Simulation summary

crystal; symmetry; method; compression modulus [GPa]
HfZrGe2O8; I-4; PET-MAD-S 1.6 (machine-learned potential); 228